First-principles data

Compound  Theory  Remark  Result
Ge/W(211) (single adatom)  RPBE  the same calculation in r2SCAN+rVV10 missed its lab check on barriers  surface migration energy by the hopping mechanism, easiest direction 0.426 eV; adatom migration barrier for hopping in the second most favorable direction 1.343 eV
single W adatom on Cu(111) with Ru in a quarter of its top layer  RPBE  not checked against measurements; the adatom is metastable, as it's lower once it enters or rearranges the surface; the slab's magnetism may be an artefact; the added element's arrangement is assumed  surface migration energy by the hopping mechanism, easiest direction 0.567 eV; energy barrier for the exchange mechanism with a surface atom 0.826 eV